First-principles data

When ZnCN2 [R-3m] (-0.8% biaxial strain in the (11-20) plane) is calculated with B3LYP, the calculated minimum direct energy gap is 5.143 eV.
We ran evGW0@r2SCAN on wurtzite ZnSe [P63mc] (-1% biaxial strain in the (11-20) plane) and found that its calculated minimum direct energy gap is 2.874 eV. As measured, unstrained ZnSe (wurtzite, P63mc) has a band gap of 2.8 eV (0 K, direct).
When Ruddlesden-Popper Ba2O4Sn [I4/mmm] ((001) plane strained biaxially by -0.8%) is calculated with r2SCAN+rVV10, the calculated minimum direct energy gap is 3.831 eV.
We ran HSE06 hybrid DFT on GaInSb2 [P-4m2] and found that its calculated minimum direct energy gap is 0.386 eV. Experiment gives Ga0.5In0.5Sb (alloy, F-43m) a band gap of 0.34 eV.
When AsGa4PSb2 [Pmm2] is calculated with HSE06 hybrid DFT, the calculated minimum direct energy gap is 0.706 eV.
We ran DFT-LDA on CdSe3TeZn3 [Cm] (uniaxial [001] strain of +1.5%) and found that its calculated minimum direct energy gap is 0.202 eV.
When CsNaO4Os [I-4] ((100) plane strained biaxially by -1.5%) is calculated with HSE06 hybrid DFT, the calculated minimum direct energy gap is 2.650 eV.
We ran HSE06 hybrid DFT on Al2STe2 [Imm2] and found that its calculated minimum direct energy gap is 3.450 eV and its hole effective mass mh* harmonically averaged over directions is 0.580 mₑ.